Formula & Case & Functional & N-O distance (breaking bond) [Å] & N-O Mayer bond order (breaking bond) & Rh-O distance (forming bond) [Å] & Rh-O Mayer bond order (forming bond) \\
\hline
transition state of the gas-phase oxygen transfer Rh(hfac)(CO) + N2O → RhO(hfac)(CO) + N2 & triplet path; hfac: hexafluoroacetylacetonate & ωB97X-D3(BJ) & 1.33 & 1.09 & 2.12 & 0.58 \\